Calculated properties

When Y on Hf's site next to interstitial H in HfZrO4 (Pc) (polar orthorhombic phase, Hf and Zr in alternate (001) planes, charge 0, atom: O with 1 Zr at 2.06 Å, 1 Hf at 2.09 Å and 1 Y at 2.15 Å, 2.1 Å from the defect) is calculated with r²SCAN, the ground-state partial charge on oxygen from Bader analysis is -1.34 e and the shift in the QTAIM atomic charge of O from its value in the defect-free crystal is -0.02 e. We ran r²SCAN on vacancy-mediated Re diffusion in cubic CZr (#225) (on Zr's site, paired with a vacancy of Zr) and found that its Bader charge on Re in the most stable configuration is 1.13 e, its local magnetic moment on Re in the most stable configuration is 0 μB, its defect relaxation volume in the ground state is -4.1 Å3 and its shortest Re-C distance in the lowest-energy state is 1.93 Å. We ran RPBE on r2SCAN geometries on Y migration by the vacancy mechanism in CuAl2 (I4/mcm) (on Al's site, paired with a vacancy of Al) (remark: not checked against measurements) and found that its binding energy of the solute–vacancy pair (positive values mean binding) is 1.40 eV. When the band of the O-H stretch of hydrogen-bonded OH bonded to two Hf (the higher in wavenumber of 2 such; one mode per cell) at the reacting site after the step O-HfCl3* + H2O → O-HfCl2(OH)* + HCl (earlier: HfCl4 binds at O-H and loses Cl as HCl) on amorphous HfO₂ surface carrying 6.7 × 10¹⁴ OH/cm² (1.2 nm² cell) is calculated with r2SCAN+rVV10 (remark: one small patch, and a learned potential made the glass; the product may have lower forms), the average length of the stretching bonds is 0.973 Å, the bond-parallel Cartesian force constant k_∥ between the two bonded atoms is 44.2 eV/Å² and the HB length (H...O) is 2.05 Å. When Mg on Al's site next to a vacancy of Al in wurtzite AlN (P63mc) (net spin 2 μB at charge 0 and 3 μB at charge -1) is calculated with r²SCAN (remark: the spin is unsure; may be a broken-symmetry spin state; this method missed its lab check), the acceptor ionization energy (0/-) is 0.84 eV and the (0/-) defect level below the bottom of the conduction band is 4.06 eV. When the reaction SiCl3* → SiCl2* + Cl* on Ni-terminated δ-Ni2Si(100) (axes b < a < c) precovered with 13.4 Si per nm² (1.05 nm² cell) is calculated with RPBE//rev-vdW-DF2 (remark: the surface itself rearranges; the barrier may be too high, as the path starts above the reactants' lowest state; the saddle has no imaginary mode on a rigid slab), the E_a from the adsorbed reactant is 0.82 eV. We ran ωB97X-D3(BJ) on the transition state of the gas-phase ligand exchange Ni(Me-amd)2 + AlH3 → NiH(Me-amd) + AlH2(Me-amd) (singlet path, step 1 of 2; Me-amd: N,N'-dimethylacetamidinate) (remark: spin-contaminated) and found that its Al-N bond distance (bond that forms during the reaction) is 1.96 Å and its Mayer bond order of the Al–N bond formed in the reaction is 0.61. We ran r2SCAN+rVV10 on the 180° domain wall on (110) in polar orthorhombic (Pca21) Hf0.75Zr0.25O2 (a twin that exchanges a and b, by the operation (b,-a,-c), cations ordered with one Zr in each 12-atom cell) (remark: not checked against measurements) and found that its computed band gap (of a single domain, on the supercell's k-mesh) is 4.71 eV, its computed band gap (with the walls, on the supercell's k-mesh) is 4.57 eV, its ΔE_v (relative to single domain) is 0.06 eV and its ΔE_c relative to a single domain is -0.07 eV. When the Mn(Al) defect in rhombohedral AlLaO₃ (#167) (net spin 4 μB at charge 0 and 5 μB at charge -1) is calculated with HSE, the ΔQ (0/-1) is 3.12 amu^½ Å and the largest single-atom relaxation between charge states 0 and -1 is 0.17 Å. When interstitial Cu inside the layer in free-standing monolayer 1T-PtSe2 is calculated with rev-vdW-DF2 (remark: the same atoms are lower as another defect; such values missed their lab check), the (+/0) defect level above the top of the valence band is 0.11 eV, the donor ionization energy (+/0) is 1.20 eV, the Fermi-level position of the +1/0 charge-state transition, with the vacuum level as zero is -5.75 eV, the acceptor ionization energy (0/-) is 0.88 eV, the (0/-) defect level below the bottom of the conduction band is 0.43 eV and the Fermi-level position of the 0/-1 charge-state transition, with the vacuum level as zero is -4.99 eV. When a C atom (bonded to 3 H and N; C-N 1.45 Å) of intact adsorbed Mo(NMe2)4 on bare Mo(110) surface (coverage 0.89 per nm²) is calculated with RPBE ΔSCF on r2SCAN+rVV10 geometries (remark: its lab check passed, but had no case like this; partly dissociated, with a bond stretched by over 18%; the hole is probably overscreened in this small cell; a charge-transfer final state, so the main line may lie higher), the binding energy of the C 1s photoemission line (zero at the Fermi level, calibrated using one measured line) is 286.33 eV. When gaseous NH2Cl (name: chloroamine) is calculated with G0W0@ωB97X-D3(BJ)//ωB97X-D3(BJ), the binding energy of occupied level 1, counted from the highest, with levels of like energy grouped is 10.4 eV, the binding energy of occupied level 2, counted from the highest, with levels of like energy grouped is 11.9 eV, the binding energy of occupied level 3, counted from the highest, with levels of like energy grouped is 13.7 eV, the binding energy of occupied level 4, counted from the highest, with levels of like energy grouped is 16.0 eV and the binding energy of occupied level 5, counted from the highest, with levels of like energy grouped is 17.9 eV. When the etch step (*NH)(*O)2SiF + HF(g) + NH3(g) → (*NH)(*O)SiF2 + *OH + NH3(g) (HF breaking the Si-O back bond, with NH3 as the proton's relay; NH in place of one of the site's O neighbours) on OH-terminated SiO₂(101) (α-cristobalite, single silanols, 4.9 OH nm⁻²) (1.63 nm² cell) is calculated with transition-state theory on HSE06-D3(BJ)//r2SCAN+rVV10 with a ωB97M-V cluster correction (remark: r2SCAN+rVV10 missed its lab check on barriers; a barrierless path may exist; a proton is already shared or passed in the adsorbed state; the products lie above the transition state; the saddle may be that of another motion), the log10 k (k in s⁻¹, reaction from the adsorbed state, 250 °C) is 2.6 and the log10 k (k in s⁻¹, reaction from the adsorbed state, 600 °C) is 7.1. When HCOOH(a) → CHOH(a) + O(a) on Ru(0001) precovered with 1.3 2,3-dimethylbutadiene/nm² (1.59 nm² cell, dmbd: 2,3-dimethylbutadiene) is calculated with r2SCAN+rVV10//rev-vdW-DF2 (remark: the same calculation in rev-vdW-DF2 missed its lab check on clean surfaces' barriers; the clean surface's cell may differ in width), the change in apparent activation energy relative to the clean surface, both measured from the gas phase is 0.11 eV. We ran LAK on r2SCAN geometries on an O atom (bonded to 1 Ga and 2 Zn; 3.02 Å from the defect) at an O vacancy holding one H (charge -1; as H on metal; the missing O was bonded to 4 Zn; nearest metals Zn at 1.6 Å, Zn at 1.7 Å, Zn at 1.7 Å, Zn at 2.2 Å and Zn at 3.5 Å) in amorphous Ga-Zn oxide (Ga:Zn = 1:5) (remark: such values missed their lab check; a learned potential made the glass; metals trap two of the electrons, and in HSE06 such forms are almost never as stable as charge +1; the sign means little, as η is near 1) and found that its electric quadrupole coupling constant C_Q of the O-17 nucleus is -3.19 MHz. When an O atom (bonded to 4 Zn at 1.93 to 2.07 Å) in In-Zn-O in the amorphous phase (In:Zn at. ratio 1:5) (defect-free, quenched sample 5) is calculated with r²SCAN (remark: such values missed their lab check; a learned potential made the glass), the electric quadrupole coupling constant C_Q of the O-17 nucleus is 2.61 MHz and the quadrupole asymmetry parameter η is 0.48.